Computed values

BaGeAs, (11-20) film, about 9 Å thick, with Al for the outermost As by HSE06 hybrid DFT -> computed energy band gap 0.0 eV
Sr₂TeBr₂ in P3̄m1, No. 164, (112̄0)-oriented surface, 4.7 Å film by HSE06 hybrid DFT -> computed energy band gap 3.9 eV
Zr₂NiAsP in P6₃/mmc, No. 194, (112̄0)-oriented surface, 7.6 Å film by HSE12 -> computed energy band gap 0.0 eV
Sr8MgIn2 in Immm, (001) surface, 16.1 Å film by HSE06 hybrid DFT -> computed energy band gap 0.0 eV
MnAl₂ in Fddd, No. 70, (010)-oriented surface, 9.8 Å film by PBEsol+DMFT -> computed energy band gap 0.0 eV
TiNb2Si2 in P4/mbm, (100) surface, 10.0 Å film by r2SCAN meta-GGA -> computed energy band gap 0.0 eV
B₂NP in Pmc2₁, No. 26, (110)-oriented surface, 5.0 Å film by HSE06 hybrid DFT -> computed energy band gap 3.2 eV
In₂BSb₃ in I4̄m2, No. 119, (100)-oriented surface, 6.4 Å film by HSEsol -> computed energy band gap 0.0 eV
CsTl₂NbTe₄ in I4̄2m, No. 121 by DFT (PBEsol) -> computed energy band gap 1.3 eV
RhPdAs, (100) film, about 8 Å thick (on the ordered crystal's own axes) by HSE06 hybrid DFT -> computed energy band gap 0.0 eV
GaAl₂C in P6₃/mmc, No. 194 by GAM -> computed energy band gap 0.0 eV
InGa₇ in I4/mmm, No. 139 by HISS -> computed energy band gap 0.0 eV
NaFeGe2O6 in C2/c, (001) surface, 10.5 Å film by PBEsol+DMFT (remark: not the ground state) -> computed energy band gap 3.4 eV
Y₄Ag₂ZnAl in R3̄m, No. 166, (101̄0)-oriented surface, 7.3 Å film by HISS -> computed energy band gap 0.0 eV
In₄BiSb₃O₈ in R3̄m, No. 166 by r2SCAN meta-GGA -> computed energy band gap 0.0 eV
Ru₂CuAl₃ in P4/nmm, No. 129, (100)-oriented surface, 4.2 Å film by HSE06 hybrid DFT -> computed energy band gap 0.0 eV